Simulation summary

According to r2SCAN ΔSCF on r2SCAN+rVV10 geometries, a surface Si atom (bonded to O and 2 Si, and to F of the adsorbate; 1.5 Å below the adsorbate-free surface's top heavy atom) beside reacted SF6 (split into F4S (with no bond to the surface) and 2 × F (on Si)) on OH/H-terminated Si(100)-(2×1) (one of each per dimer, all OH on the same side of the dimer row) (areal coverage of 0.85 per square nanometer) (remark: its lab check passed, but had no case like this; other products may be lower) has a core-level Si 2p3/2 binding energy (from the vacuum level of the adsorbate-free surface, calibrated to one measured line) of 105.51 eV, a core-level Si 2p3/2 binding-energy shift (relative to the substrate's own line) of 1.94 eV, an initial-state part of the Si 2p3/2 shift (relative to the substrate's own line) of 1.07 eV and a final-state (screening) part of the Si 2p3/2 shift (relative to the substrate's own line) of 0.87 eV.